Calculated properties

compound; space group; theory; volume per atom [Å³ per atom]
Pt10CdIn; Cmmm; DFT-PBEsol; 16